DFT results

Compound, Theory, Result
MgO(100) with a Ba2ZnAs2(010) overlayer, r2SCAN+rVV10 with HSE06 band edges, barrier height for holes going from Ba2ZnAs2 to MgO 3.36 eV; barrier height for electrons going from MgO to Ba2ZnAs2 -2.21 eV
Ge/Ge0.71875Si0.28125 heterojunction on Si0.125Ge0.875(001), HSE06+SOC, barrier height for electrons going from Ge to Ge0.71875Si0.28125 -0.0888 eV; barrier height for holes going from Ge to Ge0.71875Si0.28125 0.230 eV; theoretical bandgap of Ge 0.707 eV; theoretical bandgap of Ge0.71875Si0.28125 0.848 eV